C on Si's site next to Sb on Si's site in diamond cubic Si in Fd-3m (net spin 1 μB at charge 0 and 0 μB at charge -1) was studied in r2SCAN meta-GGA (remark: one charge would lose its carrier to a band), where its offset ΔQ of the potential energy curve minima for charge states 0 and -1 equals 1.47 amu^½ Å and its largest atom displacement on changing charge state, 0/-1 equals 0.28 angstrom.
A Cu_{Zn} center in cubic zinc selenide (total spin moment of 1 μB in the 0 charge state and 0 μB in the -1 charge state) was studied in DD-r2SCAN, where its offset ΔQ of the potential energy curve minima for charge states 0 and -1 equals 2.40 amu^½ Å and its largest atom displacement on changing charge state, 0/-1 equals 0.09 angstrom.
Within HISS, Ge on Si's site next to a vacancy of C in 4H-SiC in P63mc (on the hexagonal site of Si and the quasi-cubic site of C, net spin 0 μB at charge +2 and 1 μB at charge +1) is found to have an offset ΔQ of the potential energy curve minima for charge states +2 and +1 of 1.91 amu^½ Å and a largest atom displacement on changing charge state, +2/+1 of 0.19 angstrom.
The Ca_{Ga}–V_{Ga} center in beta-gallium(III) oxide (Ga sites with 4 O ligands, mean bond length 1.84 Å, and 6 O ligands, mean bond length 2.00 Å, net spin moment 1 μB when the charge is +1 and 2 μB when it is 0) was studied in HSE06 hybrid DFT (remark: the same atoms are lower as another defect; the spin is unsure; may be a broken-symmetry spin state), where its offset ΔQ of the potential energy curve minima for charge states +1 and 0 equals 2.73 amu^½ Å and its largest atom displacement on changing charge state, +1/0 equals 0.28 angstrom.
A Ni_{Y} center in cubic yttria in Ia-3 (at the Y site with 6 O neighbors (average distance 2.28 Å), spin moment 1 μB in the +2 charge state and 0 μB in the +1 charge state, with the +2 charge state in a metastable structure) was studied in DD-r2SCAN (remark: the same atoms are lower as another defect), where its offset ΔQ of the potential energy curve minima for charge states +2 and +1 equals 3.20 amu^½ Å and its largest atom displacement on changing charge state, +2/+1 equals 0.18 angstrom.
An Ag_{Hf} center in ordered Hf0.5Zr0.5O2 in Pc (net spin moment: 2 μB for charge +1, 1 μB for charge 0, metastable defect configuration for charge 0) was studied in HSE06 hybrid DFT (remark: the same atoms are lower as another defect), where its offset ΔQ of the potential energy curve minima for charge states +1 and 0 equals 2.86 amu^½ Å and its largest atom displacement on changing charge state, +1/0 equals 0.16 angstrom.
The C_{O}–V_{O} center in sapphire (aluminum oxide) (total spin moment of 1 μB in the +3 charge state and 0 μB in the +2 charge state) was studied in r2SCAN meta-GGA (remark: it has rearranged away from the named sites; one charge is never the lowest (negative U)), where its offset ΔQ of the potential energy curve minima for charge states +3 and +2 equals 1.68 amu^½ Å and its largest atom displacement on changing charge state, +3/+2 equals 0.21 angstrom.
The N_{O}–V_{Zn} center in B4 zinc oxide (total spin moment of 1 μB in the +2 charge state and 2 μB in the +1 charge state) was studied in HISS (remark: one charge is never the lowest (negative U); the same atoms are lower as another defect; it has rearranged away from the named sites), where its offset ΔQ of the potential energy curve minima for charge states +2 and +1 equals 12.72 amu^½ Å and its largest atom displacement on changing charge state, +2/+1 equals 1.80 angstrom.